Computed values

P21/c-phase ZrO2 with 6.25% of the cation sites taken by Al and 3.12% of the anion sites taken by H, fully relaxed Zr30Al2O62H2 supercell, one special quasi-random structure by r2SCAN+rVV10 => mean net Bader charge of Al 2.59 e, mean net Bader charge of Zr 2.67 e, mean net Bader charge of O -1.36 e, mean net Bader charge of H -0.59 e
Ga/Y co-doped rocksalt AlN with 16.7% Ga and 16.7% Y on the cation sites, fully relaxed Al32Ga8Y8N48 supercell, one special quasi-random structure by r2SCAN+rVV10 => mean net Bader charge of Al 2.52 e, mean net Bader charge of Y 1.99 e, mean net Bader charge of Ga 1.69 e, mean net Bader charge of N -2.29 e
Sr and Ge co-doped wurtzite AlN (25% and 25% of cation sites, respectively), fully relaxed Al24Sr12Ge12N48 supercell, one special quasi-random structure by r2SCAN+rVV10 => mean net Bader charge of Al 2.48 e, mean net Bader charge of Sr 1.44 e, mean net Bader charge of Ge 1.98 e, mean net Bader charge of N -2.10 e
Mg/Si co-doped rocksalt Al0.75Sc0.25N with 8.33% Mg and 8.33% Si on the cation sites, fully relaxed Al28Sc12Si4Mg4N48 supercell, one special quasi-random structure by r2SCAN+rVV10 => mean net Bader charge of Al 2.53 e, mean net Bader charge of Sc 1.89 e, mean net Bader charge of Mg 1.71 e, mean net Bader charge of Si 3.08 e, mean net Bader charge of N -2.35 e
Sr/Hf co-doped zinc-blende AlN (16.7% Sr and 16.7% Hf, as fractions of cation sites), fully relaxed Al32Sr8Hf8N48 supercell, one special quasi-random structure by r2SCAN+rVV10 => mean net Bader charge of Al 2.47 e, mean net Bader charge of Hf 2.28 e, mean net Bader charge of Sr 1.42 e, mean net Bader charge of N -2.27 e
planar-constrained hexagonal h-Al0.75Sc0.25N with 2.08% of the cations replaced by Zn and 2.08% by Zr, fully relaxed Al34Sc12ZrZnN48 supercell, one special quasi-random structure by r2SCAN+rVV10 => mean net Bader charge of Al 2.51 e, mean net Bader charge of Sc 1.88 e, mean net Bader charge of Zn 1.13 e, mean net Bader charge of Zr 2.34 e, mean net Bader charge of N -2.32 e
Al/V co-doped tetragonal ZrO2 (P42/nmc) with 3.12% Al and 3.12% V on the cation sites, fully relaxed Zr30AlVO64 supercell, one special quasi-random structure by r2SCAN+rVV10 => mean net Bader charge of Al 2.59 e, mean net Bader charge of Zr 2.70 e, mean net Bader charge of V 2.32 e, mean net Bader charge of O -1.34 e
Ca/Ge co-doped zinc-blende AlN (25% Ca and 25% Ge, as fractions of cation sites), fully relaxed Al24Ca12Ge12N48 supercell, one special quasi-random structure by r2SCAN+rVV10 => mean net Bader charge of Al 2.48 e, mean net Bader charge of Ge 1.99 e, mean net Bader charge of Ca 1.43 e, mean net Bader charge of N -2.09 e
monoclinic (P21/c) ZrO2 with Al on 12.5% of the cation sites and compensating vacancies on 3.12% of the O sites, with the dopants clustered on neighbouring sites, stress-free, Zr28Al4O62 cell by r2SCAN+rVV10 => mean net Bader charge of Al 2.59 e, mean net Bader charge of Zr 2.68 e, mean net Bader charge of O -1.38 e
zinc blende Al0.67Sc0.33N with Zn on 4.17% of the cation sites and Si on 4.17% of the cation sites, stress-free, one quasi-random Al28Sc16Si2Zn2N48 cell by r2SCAN+rVV10 => mean net Bader charge of Al 2.48 e, mean net Bader charge of Sc 1.86 e, mean net Bader charge of Zn 1.05 e, mean net Bader charge of Si 3.12 e, mean net Bader charge of N -2.24 e
monoclinic HfO2, space group P21/c, with Al on 9.38% and P on 9.38% of cation sites, fully relaxed Hf26Al3P3O64 supercell, one special quasi-random structure by r2SCAN+rVV10 => mean net Bader charge of Al 2.60 e, mean net Bader charge of Hf 2.72 e, mean net Bader charge of P 3.87 e, mean net Bader charge of O -1.41 e
rock salt Al0.67Sc0.33N with Ca on 4.17% of the cation sites and Hf on 4.17% of the cation sites, stress-free, one quasi-random Al28Sc16Hf2Ca2N48 cell by r2SCAN+rVV10 => mean net Bader charge of Al 2.52 e, mean net Bader charge of Sc 1.89 e, mean net Bader charge of Ca 1.36 e, mean net Bader charge of Hf 2.41 e, mean net Bader charge of N -2.25 e